First-principles data

Crystal & Space group & Theory & Electrons per atom (filled shells, La 5d) & Band centre from the Fermi level (filled shells, La 5d) [eV] & Electrons per atom (filled shells, La 4f) & Band centre from the Fermi level (filled shells, La 4f) [eV] & Electrons per atom (filled shells, Cu 3d) & Band centre from the Fermi level (filled shells, Cu 3d) [eV] \\
\hline
orthorhombic Ca1 Cu1 Ge3 La1 & No. 69 & r²SCAN & 2.2 & -2.52 & 0.2 & -1.93 & 9.7 & -3.66 \\